Computed values

1. GeSi3C3Sn (space group Cm), neutral Si-on-Ge antisite, 32-atom cell: revTPSS density of states within about 0.4 eV of the Fermi level 0.093 states/eV per atom
2. trigonal HfTaNbC3 (space group P3m1): optB88-vdW density of states within about 0.4 eV of the Fermi level 0.295 states/eV per atom
3. Bi2RuFeO6 (space group R3): SCAN density of states within about 0.4 eV of the Fermi level 0.477 states/eV per atom, spin polarisation near the Fermi level -9.09 %, largest spin moment on one atom 3.944 μB
4. tetragonal TiNbW2Al12 (space group I4/mmm), neutral missing Al atom (next to 8 Al, 1 Nb, 1 Ti and 2 W), 32-atom supercell: r²SCAN density of states within about 0.4 eV of the Fermi level 0.250 states/eV per atom
5. monoclinic BiSb3Te6 (space group Cm): PBE+D3 density of states within about 0.4 eV of the Fermi level 0.182 states/eV per atom
6. ZrTiMoSi6 (space group P2), Na substituting for Zr, 1 in 4: GGA-PBEsol density of states within about 0.4 eV of the Fermi level 0.343 states/eV per atom
7. tetragonal LiCoAs (space group P4/nmm): WC (remark: doubtful) density of states within about 0.4 eV of the Fermi level 0.619 states/eV per atom
8. Ti2GaAl (space group Cmmm), neutral Al vacancy, 32-atom cell: r²SCAN density of states within about 0.4 eV of the Fermi level 0.777 states/eV per atom